Simulation summary

Compound  System  Functional  Remark  Quadrupole coupling C_Q of ⁶⁷Zn [MHz]
amorphous In-Ga-Zn oxide (In:Ga:Zn = 1:1:2)  Zn atom (bonded to 4 O; 3.84 Å from the defect) at an O vacancy (charge +2; the missing O was bonded to 2 In and 2 Zn; nearest metals Zn at 2.0 Å, In at 2.4 Å, In at 2.4 Å, Zn at 3.0 Å and Ga at 3.4 Å)  HSE06 on r²SCAN geometries  such values missed their lab check; a learned potential made the glass; includes a lasting rearrangement of the glass  -10.7